## ordered AlP0.25As0.25Sb0.5 (R3m)
DFT-PBE results
remark: without LO-TO splitting
highest zone-center phonon: 408 cm-1

## ordered Cd0.2Zn0.8S0.2Te0.8 (Imm2)
DFT-PBE results
remark: without LO-TO splitting
highest zone-center phonon: 283 cm-1

## beta-Sn3N4 (P63/m)
DFT-PBE results
remark: without LO-TO splitting
highest zone-center phonon: 732 cm-1

## Ni3Zn2Sn2 (C2/m)
PET-OMat-S (machine-learned potential) results
remark: without LO-TO splitting
highest zone-center phonon: 239 cm-1

## Al3P2As (Imm2)
PET-OMat-S (machine-learned potential) results
remark: without LO-TO splitting
highest zone-center phonon: 424 cm-1

## AuCuSnBi (P3m1)
DFT-PBE results
remark: without LO-TO splitting
highest zone-center phonon: 177 cm-1

## LiAlS2 (R3m)
DFT-PBE results
remark: without LO-TO splitting
highest zone-center phonon: 558 cm-1

## RhCo (P63/mmc)
PET-OMat-S (machine-learned potential) results
remark: without LO-TO splitting
highest zone-center phonon: 248 cm-1

## ordered NiGe0.5Si0.5 (Pmm2)
DFT-PBEsol results
remark: without LO-TO splitting
highest zone-center phonon: 369 cm-1

## MgPbSeTe (R3m)
DFT-PBE results
remark: without LO-TO splitting
highest zone-center phonon: 193 cm-1

## TiMoN2 (P-6m2)
DFT-PBEsol results
remark: without LO-TO splitting
highest zone-center phonon: 605 cm-1

## CoVP2 (P63/mmc)
DFT-PBE results
remark: without LO-TO splitting
highest zone-center phonon: 374 cm-1